First-principles data

Crystal	System	Method	Remark	Transition level above valence band of amorphous In3GaZn2O8 (+1/0) [eV]
N_O near the a-HfO<sub>2</sub>/a-In<sub>3</sub>GaZn<sub>2</sub>O<sub>8</sub> interface	at a depth of 0.5 Å in amorphous In<sub>3</sub>GaZn<sub>2</sub>O<sub>8</sub> from interface 1	HISS	one site in one model; a metastable level in HSE06; the same calculation in HSE06 missed its lab check	1.70